Calculated properties

gas-phase ion-pair formation e⁻ + Zr(NMe2)(OH)3 → Zr(NMe2)(OH)2⁺ + OH⁻ + e⁻ by r²SCAN-D4//ωB97X-D3(BJ) (remark: not checked against measurements) => thermochemical onset at 0 K 9.44 eV
hydroxylated monoclinic HfO2(001) surface bearing 7.6 bridging OH/nm², etch step HF(g) → F (on 1 Hf) + H (on 1 O) (HF splitting its H-F bond, starting over Hf and O), surface area of 1.06 nm² per cell by HSE06-D3(BJ)//r²SCAN+rVV10 (remark: not checked against measurements) => product energy with respect to the separated reactants -1.53 eV
alpha-Ge, Zn(i), spin-polarized, total moment 1 μB at charge state +1 and 0 μB at charge state 0 by r²SCAN => mass-weighted atomic displacement between the relaxed +1 and 0 charge states 0.45 amu^½ Å, maximum ionic displacement between the +1 and 0 charge states 0.01 angstrom
monoclinic (P21/c) ZrO2 with Ta on 6.25% of cation sites and N on 3.12% of anion sites, σ = 0, single SQS configuration, Zr30Ta2O62N2 by r²SCAN => mean static dielectric constant at fixed strain 20.7, smallest principal component of the clamped static dielectric tensor 16.8, intermediate principal component of the static permittivity tensor (clamped) 22.2, largest principal static dielectric constant at fixed strain 23.2
H interstitial near the amorphous HfO2/amorphous In3GaZn2O8 interface, on the a-HfO2 side, 2.9 Å from interface 2, bonds: 1 O at charge +1, 2 Hf and 1 Zn at charge -1 by HSE06 (remark: one site in one model; its depth differs with its charge) => net spin magnetic moment in charge state -1 0.00 μ_B, distance from the H atom to its nearest bonded neighbor, Zn, in the -1 charge state 1.84 angstrom, IAO partial charge on H (charge state -1) -0.36 e
gas-phase dissociation SnCp(OH) → SnCp + OH by ωB97M-V//ωB97X-D3(BJ) (remark: not checked against measurements) => bond dissociation energy D_0 4.02 eV
a-InGaZnO (In:Ga:Zn = 10:1:1), In atom (bonded to 6 O; to 5 O without the defect; 2.80 Å from the defect) at interstitial H (charge -1; as a hydroxyl; nearest metals Ga at 2.4 Å, In at 2.8 Å, In at 3.0 Å, In at 3.1 Å and In at 3.1 Å) by r²SCAN (remark: such values missed their lab check, which had only other elements; a learned potential made the glass; metals trap two of the electrons, and in HSE06 such forms are almost never as stable as charge +1; includes a lasting rearrangement of the glass) => C_Q(¹¹⁵In) 403 MHz, quadrupolar asymmetry parameter ηQ 0.74
a shorted capacitor of wurtzite Al0.67Sc0.33N (0001) between Al(111) electrodes, 8 cation planes thick, ordered alloy with zigzag chains of the rarer cation, fcc Al strained to fit the film, abrupt single-domain model, with 1/3 F added for each outermost cation at its top interface, at the top electrode by PBEsol on r²SCAN+rVV10 geometries (remark: the same calculation in r2SCAN+rVV10 missed its lab check; an electrode reconstructed; includes any change in the interface's bonding) => electron barrier change ΔΦn upon polarization switching (away from the electrode minus toward it) 0.91 eV
non-crystalline Al2O3 with 7.2 surface OH groups per square nanometer, reaction O-H* + RuCpEt(CO)2 → O-Ru(C5H5)(CO)2* + C2H6 (RuCpEt(CO)2 = dicarbonyl(cyclopentadienyl)(ethyl)ruthenium), A = 1.11 nm² per cell by r²SCAN+rVV10 (remark: this method missed its lab check on barriers; includes a surface proton's move; one patch of a glass that a learned potential made; the saddle may be that of another motion; the slab has a lower form) => activation energy from the adsorbed state 1.78 eV
dissociative ionization of gaseous SiN by electron impact to give Si + N⁺ + 2 e⁻, parent molecule: silicon mononitride by r²SCAN-D4//ωB97X-D3(BJ) (remark: not checked against measurements) => thermochemical onset at 0 K 19.33 eV
Ce-doped antipolar orthorhombic Pbca HfO2 with 12.5% of the cation sites occupied by Ce, σ = 0, single SQS configuration, Hf28Ce4O64 by HSE06 on r²SCAN+rVV10 geometries (remark: not checked against measurements) => total energy relative to the ferroelectric orthorhombic phase (Pca21) -3.3 meV per formula unit
gaseous PdO⁺, quartet, cation of: palladium monoxide by PBE0-D3(BJ)//ωB97X-D3(BJ) (remark: the doublet is spin-contaminated, so the true gap may differ much) => Eel(doublet) − Eel(quartet) 0.41 eV